hexagonal SrMgSi (space group No. 187) was studied in r2SCAN (remark: without LO-TO splitting), where its highest zone-center phonon frequency equals 340 cm⁻¹.

rock salt CdTe was studied in PET-OMAD-S (machine-learned potential), where its shear modulus (Hill average) equals 20.65 GPa, its Young's modulus (Hill average) equals 54.36 GPa, its energy relative to the zinc blende structure equals 116.4 meV/atom, its Poisson's ratio (Hill average) equals 0.316, its longitudinal speed of sound in a polycrystal equals 3.221 km/s and its transverse speed of sound in a polycrystal equals 1.670 km/s. As measured, CdTe (F-43m) has a shear modulus of 13.9 GPa (polycrystal), a Young's modulus of 36.5 GPa (polycrystal, 298 K, hot-pressed Irtran) and a Poisson's ratio of 0.4. As measured, CdTe (zincblende, F-43m) has a longitudinal speed of sound of 3.35 km/s and a transverse speed of sound of 1.7 km/s (300 K).